Calculated properties

LaMgPd₄Sc₂ (space group R3̄m), (112̄0) surface plane, d_slab = 9.1 Å
functional: r²SCAN
density of states N(E) averaged over approximately EF ± 0.2 eV: 0.623 states/eV per atom

Al₂OSc₆ (space group Fm3̄m), (1 1 1) surface plane, d_slab = 20.2 Å
functional: r²SCAN+rVV10
density of states N(E) averaged over approximately EF ± 0.2 eV: 1.081 states/eV per atom

Al₅Fe (space group Pmma), (0 0 1) surface plane, d_slab = 6.9 Å
functional: LDA
density of states N(E) averaged over approximately EF ± 0.2 eV: 0.550 states/eV per atom

Hf2CoGe2 (space group P4/mbm), (100) surface, 9.3 Å film
functional: HSE06
density of states N(E) averaged over approximately EF ± 0.2 eV: 0.272 states/eV per atom

Zr2TiAl (space group Fm-3m), (110) surface, 7.2 Å film
functional: r²SCAN+D3(BJ)-ATM
density of states N(E) averaged over approximately EF ± 0.2 eV: 0.763 states/eV per atom
spin polarisation in the vicinity of the Fermi level: -14.11 %
maximum local spin moment: 1.731 Bohr magnetons

Hf₂ScZr₄ (space group R3̄m), (112̄0) surface plane, d_slab = 7.9 Å
functional: BEEF-vdW
density of states N(E) averaged over approximately EF ± 0.2 eV: 1.203 states/eV per atom

AuCu₂InSn₄ (space group P3̄m1)
functional: r²SCAN+SOC
density of states N(E) averaged over approximately EF ± 0.2 eV: 0.418 states/eV per atom

Mg2TaPt3 (space group P4/mmm)
functional: PBEsol
density of states N(E) averaged over approximately EF ± 0.2 eV: 0.407 states/eV per atom
Voigt–Reuss–Hill shear modulus: 84.10 GPa
isotropic Young's modulus in the Voigt–Reuss–Hill (VRH) scheme: 215.2 GPa
C11: 308.2 GPa
C12: 77.85 GPa
C13: 121.0 GPa

SrIrIn2Ga2 (space group Pmma), (001) surface, 14.5 Å film
functional: HSE06
density of states N(E) averaged over approximately EF ± 0.2 eV: 0.404 states/eV per atom

RbSe₂Sm (space group R3̄m)
functional: r²SCAN
density of states N(E) averaged over approximately EF ± 0.2 eV: 1.266 states/eV per atom
mean Fermi speed: 0.454 10⁵ m/s
spin polarisation in the vicinity of the Fermi level: 99.44 %
maximum local spin moment: 5.065 Bohr magnetons

Fe₂RuZr₃ (space group P4/mmm), (1 0 1) surface plane, d_slab = 6.0 Å
functional: r²SCAN
density of states N(E) averaged over approximately EF ± 0.2 eV: 0.702 states/eV per atom
spin polarisation in the vicinity of the Fermi level: -16.92 %
maximum local spin moment: 2.905 Bohr magnetons

ScTeSe (space group Cmcm), (010) surface, 21.7 Å film
functional: r²SCAN+rVV10
remark: doubtful
density of states N(E) averaged over approximately EF ± 0.2 eV: 0.557 states/eV per atom

Cu₂GeInLa (space group P4/nmm), (1 0 0) surface plane, d_slab = 4.3 Å
functional: PBEsol
density of states N(E) averaged over approximately EF ± 0.2 eV: 0.906 states/eV per atom

Mg₂Pd (space group I4/mcm), (1 0 0) surface plane, d_slab = 9.5 Å
functional: HISS
density of states N(E) averaged over approximately EF ± 0.2 eV: 0.355 states/eV per atom

Co₂Ge₃ (space group C2/c), (0 1 0) surface plane, d_slab = 9.9 Å
functional: LDA
density of states N(E) averaged over approximately EF ± 0.2 eV: 0.475 states/eV per atom

AuBaBiPtSb (space group P2₁/m), (0 1 0) surface plane, d_slab = 9.6 Å
functional: MVS
density of states N(E) averaged over approximately EF ± 0.2 eV: 0.356 states/eV per atom

CaZnPtGe2 (space group I-4m2), (100) surface, 8.3 Å film
functional: HSE06
density of states N(E) averaged over approximately EF ± 0.2 eV: 0.296 states/eV per atom

HfTiN2 (space group P63/mmc)
functional: mBEEF
density of states N(E) averaged over approximately EF ± 0.2 eV: 0.066 states/eV per atom

Mn₃Sn, thin film exposing the (101̄0) face, ~9 Å thick, outermost Sn replaced by Ge
functional: PBEsol
remark: doubtful
density of states N(E) averaged over approximately EF ± 0.2 eV: 0.949 states/eV per atom
spin polarisation in the vicinity of the Fermi level: 0.55 %
maximum local spin moment: 2.720 Bohr magnetons

AgCu₈Pt₃, thin film exposing the (001) face, parent-cubic {111} orientation, thickness of about 13 Å, with replacement of the outermost copper by iridium
functional: r²SCAN
remark: doubtful: the cells may differ in a second way, such as a distortion that only some of them made, so their differences needn't come from the stated change
density of states N(E) averaged over approximately EF ± 0.2 eV: 0.640 states/eV per atom

ordered HfSe₁.₅Te₀.₅ (space group Pm), freestanding sheet, 2L
functional: LDA
density of states N(E) averaged over approximately EF ± 0.2 eV: 0.121 states/eV per atom

S₁₀Sn₂Ti₂V (space group C2/m), freestanding sheet, 1 monolayer
functional: LDA
density of states N(E) averaged over approximately EF ± 0.2 eV: 0.351 states/eV per atom
spin polarisation in the vicinity of the Fermi level: 81.97 %
maximum local spin moment: 0.951 Bohr magnetons

CoNiRu (space group C2/m), (1 0 0) surface plane, d_slab = 5.2 Å
functional: HISS
density of states N(E) averaged over approximately EF ± 0.2 eV: 0.423 states/eV per atom
spin polarisation in the vicinity of the Fermi level: -30.80 %
maximum local spin moment: 2.102 Bohr magnetons

MoCr (space group Cmmm), (010) surface, 10.7 Å film
functional: LDA
density of states N(E) averaged over approximately EF ± 0.2 eV: 0.969 states/eV per atom